Computed values

According to r2SCAN meta-GGA, YSc2Ge6SbTe12 (C2/m) has a high-frequency dielectric constant ε∞ (r2SCAN) of 17.36.